DFT results

DFT-PBEsol gives Li3Ag3In2Al4Se12 (I-4) a frequency of the highest optical mode at Γ in the computed cell of 376.8 cm-1, an enthalpy of mixing ΔH_mix from the I-4 end members Ag3InAl2Se6 and Li3InAl2Se6 of -2.612 meV per atom and a hole effective mass (harmonic mean over directions) of 0.489 m₀.